Calculated properties

Formula & System & Functional & Remark & Core-level Ru 3d5/2 binding energy (from the Fermi level, calibrated to one measured line) [eV] & Core-level Ru 3d5/2 binding-energy shift (relative to the substrate's own line) [eV] \\
\hline
bare Ru(0001) surface & surface Ru atom (bonded to 9 Ru, and to Si of the adsorbate; level with the adsorbate-free surface's top heavy atom) beside reacted SiH3 (split into SiH (on Ru) and 2 × H (on Ru)), θ = 0.99 nm⁻² & PBEsol ΔSCF on r2SCAN+rVV10 geometries & its lab check passed, but had no case like this; other products may be lower & 279.59 & -0.40 \\